{"formula": "PdGaAl", "sg": "F-43m", "xc": "r2SCAN", "centre of the filled Pd d states [eV]": -4.14}